## gallium bismuth oxide GaBiO4 (P3121), +3% (0001) biaxial strain
GGA-PBE results
volume per atom: 17.7 Å^3/atom

## Mg3SeTe2 (Imm2), -1.5% uniaxial strain along [100]
GGA-PBEsol results
volume per atom: 30.6 Å^3/atom

## cadmium zinc oxide CdZnO2 (P4/mmm), lattice fixed to that of MgZnO2
GGA-PBE results
average nearest-neighbor distance: 2.145 Å
⟨dNN⟩ (Cd site, 6-fold coordination): 2.148 Å

## α-silicon nitride (P31c), -1.5% (11-20) biaxial strain
GFN1-xTB (tight binding) results
E_strain: 5.574 meV per atom
⟨σ∥⟩ (tension positive): -5.271 GPa

## V6Ag3O13 (C2/m)
PBE+U results
magnetic moment: 0.32 Bohr magnetons per atom

## Sc2Se2Te, sheet
r²SCAN results
remark: doubtful
E_vac − E_CBM: 4.89 eV

## Sb2SeTe2, sheet, both in-plane lattice constants changed by +1%
GGA-PBE results
wavenumber of the lowest-lying optical phonon at the Brillouin zone centre (negative if imaginary): 44.93 1/cm

## tetragonal lanthanum oxyfluoride
GGA-PBEsol results
static k value: 14.6